Simulation summary

| Formula | System | Functional | Remark | Result |
|---|---|---|---|---|
| W(CO)6 adsorbed on the bare (111) facet of Ir | molecular adsorbate, areal density 0.98 nm⁻² | r²SCAN+rVV10 | at best metastable, as a reacted form is lower in r2SCAN+rVV10 | closest bonding distance of adsorbate O to surface Ir 2.22 Å; closest bonding distance of adsorbate C to surface Ir 1.94 Å; largest change in tungsten-carbon bond length on adsorption 0.127 Å; largest change in carbon-oxygen bond length on adsorption 0.082 Å |
| atomic O adsorbed on the clean IrO2(110) surface | coverage of 0.83 × 10¹⁴ cm⁻² | vdW-DF2 | the thin slab distorts | closest bonding distance of adsorbate O to surface Ir 1.80 Å |